Crystal & Space group & Method & Result \\
\hline
RbCu2CrS4 & Ama2 & r²SCAN & main component V$_{zz}$ of the EFG tensor at Rb -1.59 ×10²¹ V/m²; EFG asymmetry parameter η at the Rb site 0.75; magnitude of the Rb quadrupole coupling constant 5.12 MHz; highest zero-field quadrupole resonance frequency of the Rb nuclei 2.79 MHz \\
MnFeCoSb & #216 & r²SCAN & electron occupation of the 5s subshell per antimony atom 1.5; Sb 5s-band center vs. E$_F$ (occupied states) -11.07 eV; electron occupation of the 5p subshell per antimony atom 3.7; Sb 5p-band center vs. E$_F$ (occupied states) -5.05 eV \\
NaCePu$_2$Se$_4$ & #10 & r2SCAN+rVV10 & magnitude of the Ce spin magnetic moment with spin-orbit coupling 1.04 μ_B; magnitude of the Pu spin magnetic moment with spin-orbit coupling 4.92 μ_B \\
NaLiFeCl$_4$ & #74 & r2SCAN+U & theoretical minimum vertical gap between the valence and conduction bands 2.98 eV \\
C$_{11}$H$_{12}$O$_4$ & #9 & r2SCAN+rVV10 & H–O nearest-neighbor distance 0.98 Å; C–H nearest-neighbor distance 1.08 Å; C–O nearest-neighbor distance 1.35 Å; minimum C–C interatomic distance 1.38 Å \\
BaMg$_2$Ni$_9$ & #166 & r²SCAN & mean Bader atomic volume of barium 20.1 Å3; mean Bader atomic volume of magnesium 5.9 Å3; mean Bader atomic volume of nickel 14.8 Å3 \\
Bi$_3$SbSe$_3$ & #11 & r2SCAN+rVV10 & theoretical VBM–CBM gap 0.55 eV \\
Ca$_6$Bi$_3$P & #12 & r2SCAN+rVV10 & enthalpy of formation -1.03 eV per atom \\